| formula | space group | system | functional | remark | result |
|---|---|---|---|---|---|
| amorphous Si3N4 with surface densities of 4.3 NH2 and 4.3 NH per nm² | - | reaction N-H* + Ru(tmm)(CO)3 → N-Ru(CO)3(tmm·H)* (Ru(tmm)(CO)3 = tricarbonyl(trimethylenemethane)ruthenium) at a full inhibitor layer of 1,2,4-triazole (bound by triazole + NH2* → C2H2N3* + NH3; 3.4 per nm²), less one molecule per cell,, 1.16 nm² supercell | ωB97M-V//r2SCAN+rVV10 | not checked against measurements; its edge-sharing tetrahedra may be unusually reactive; one patch of a glass that a learned potential made; the slab has a lower form | transition-state energy relative to the separated reactants 1.12 eV; energy barrier with respect to the adsorbed state 1.98 eV; E_TS(inhibited) − E_TS(uninhibited), each at its best site 0.57 eV; ΔE_rxn (separated reactants → adsorbed products) 0.11 eV |
| gas-phase reaction MoCl → Mo + Cl | - | - | a collision-limit estimate on CCSD(T)//PBE0-D3(BJ) | not checked against measurements | log10 of the upper limit to the high-pressure-limit rate constant (s⁻¹) at 200 °C -25.3; log10 of the upper limit to the high-pressure-limit rate constant (s⁻¹) at 300 °C -18.3; log10 of the upper limit to the high-pressure-limit rate constant (s⁻¹) at 400 °C -13.5 |
| Ag in place of one Co atom 0.7 Å below the Si-terminated CoSi2(111) surface | - | Ag relaxes off the site | r2SCAN+rVV10 on rescaled rev-vdW-DF2 geometries | the same calculation in rev-vdW-DF2 missed its lab check on pure metals; the thin clean slab is slightly more stable with its upper planes slid | Ag-for-Co substitutional energy E_subst (reference states: pure solid Ag, pure ferromagnetic solid Co) 1.71 eV; ΔE_seg (this site minus the equivalent site at 3.8 Å depth) -1.10 eV |
| reaction chd* → cyclo[CH2CHCHCHCHCH]* + H* on TiN(100) | - | chd: 1,3-cyclohexadiene | non-spin-polarized r2SCAN+rVV10//rev-vdW-DF2 | the same calculation in rev-vdW-DF2 missed its lab check; these minima needn't be the lowest | forward barrier height from the neighbouring reactant-side minimum to the transition state 1.039 eV; E_a,rev from the local minimum directly following the TS 0.346 eV |
| single gas-phase pair of neutral S and Ti atoms | - | lowest-lying state found, measured from the free-atom dissociation limit | scalar-relativistic MP2 | not checked against measurements | pair potential V(r) at r = 0.45 Å 1039.6 eV; pair potential V(r) at r = 0.5 Å 779.7 eV; pair potential V(r) at r = 0.6 Å 467.0 eV; pair potential V(r) at r = 0.7 Å 298.6 eV; pair potential V(r) at r = 0.8 Å 185.3 eV; pair potential V(r) at r = 0.9 Å 113.0 eV |
| hcp-Ru STGB (11-23)[1-100] with P solute | - | A = 0.83 nm² per solute | r²SCAN | this method missed its lab check | energy change on moving the solute from a substitutional site in bulk Ru to the most stable segregation site -1.71 eV |
| amorphous oxide with a metal composition of In:Ga:Zn = 10:1:1 | - | In atom (bonded to 5 O at 2.10 to 2.26 Å), quenched structure 3, no defects | r2SCAN with semicore states | such values missed their lab check, which had only other elements; a learned potential made the glass | ¹¹⁵In NMR quadrupolar coupling parameter C_Q -103 MHz |
| dissociative electron attachment to gas-phase ZrOF yielding F⁻ and ZrO | - | - | PBE0-D3(BJ)//ωB97X-D3(BJ) | not checked against measurements; a ground state's spin is unsure | thermodynamic energy threshold E_thr at 0 K 3.05 eV |
| single gas-phase pair of neutral Na and La atoms | - | lowest state identified, atoms colliding head-on, vs. initial relative kinetic energy | scalar-relativistic r2SCAN | not checked against measurements | internuclear separation at closest approach for E = 300 eV 0.762 Å; internuclear separation at closest approach for E = 1000 eV 0.524 Å; internuclear separation at closest approach for E = 3000 eV 0.3519 Å |
| a-Al2O3 surface at a coverage of 7.2 OH/nm² | - | band of the O-H stretch of hydrogen-bonded OH bonded to two Al (one mode per cell), cell area 1.1 nm² | PBEsol | not checked against measurements; one small patch, and a learned potential made the glass; rough, from few k-points | per-cell infrared absorption intensity summed over x and y in the surface plane 1400 km/mol |
| reaction SiCH3* + H* → CH4* + Si* on Si-terminated tetragonal MoSi2(112) precovered with 14.5 O per nm² | - | surface cell area 1.24 nm² | harmonic transition-state theory on rev-vdW-DF2 | this method missed its lab check on clean surfaces' barriers; the surface itself rearranges; the layer rearranges into a higher form than its reference, and a lower one may exist; the layer has a lower arrangement that the search missed; may include a further rebuilding of the surface; a lower minimum lies just before the saddle | 200 °C forward rate constant per site at unit coverages, log10(k/s⁻¹) -5.4; 300 °C forward rate constant per site at unit coverages, log10(k/s⁻¹) -2.1; 400 °C forward rate constant per site at unit coverages, log10(k/s⁻¹) 0.3 |
| aqueous equilibrium [WOF5]⁻ + HF ⇌ [WF6(OH)]⁻ | - | - | DLPNO-CCSD(T)/CBS//B3LYP-D4 plus ωB97M-V/SMD solvation with no outer waters | not checked against measurements, and ωB97M-V/SMD's mean absolute error on binding constants is 8.1 log units | log K at 25 °C -17.6 |
| gas-phase reaction TaCl4(OEt) → TaHCl4 + MeCHO | - | - | transition-state theory on ωB97M(2)//PBE0-D3(BJ) | not checked against measurements; the saddle lies below the separated products | log10[k∞(200 °C)/s⁻¹] -7.2; log10[k∞(300 °C)/s⁻¹] -3.6; log10[k∞(400 °C)/s⁻¹] -1.1 |
| otherwise H-passivated Si(001)-(2×1) surface | - | band of the antisymmetric Si-H stretch of SiH3 bonded to Ge (2 modes per cell) at the reacting site after the step SiH3Cl(g) → SiH3* + Cl* (at the two atoms of one dimer (bare Ge and bare Ge)), cell area 2.4 nm² | r2SCAN+rVV10 | the product may have lower forms | average bond length for the stretching mode 1.483 Å; longitudinal interatomic force constant (Cartesian IFC) of the bond 16.9 eV/Å² |
| lone Ru adatom on the Si-alloyed Cu(111) surface, with Si in 25% of top-layer sites | - | - | transition-state theory on PBEsol with r2SCAN+rVV10's prefactor | not checked against measurements; functionals disagree on its spin; the added element's arrangement is assumed | surface-diffusion hop rate per path, lowest-barrier direction, 25 °C 2.4e-12 s⁻¹; surface-diffusion hop rate per path, lowest-barrier direction, 100 °C 1.8e-07 s⁻¹; surface-diffusion hop rate per path, lowest-barrier direction, 250 °C 0.066 s⁻¹; surface-diffusion hop rate per path, lowest-barrier direction, 400 °C 79 s⁻¹ |
| ScAl7N8 | Cm | Be on Al's site, an ordered alloy, on the 2a site with 4 N neighbours at a mean 1.91 Å | HSE06 | the host's gap may be too narrow; not checked against measurements | transition level ε(0/1−) measured from the VBM 1.37 eV; transition level ε(0/1−) measured down from the CBM 4.01 eV |